DFT results

intermetallic VPd11 (010) (space group #65), slab thickness = 5.8 Å by MACE-MPA-0 (machine-learned potential) → surface energy 1.48 J/m2
half-Heusler HfRuSb (110), slab thickness = 8.8 Å by HSE06 (remark: doubtful: it includes the strain energy of another functional's geometry) → surface energy 1.54 J/m2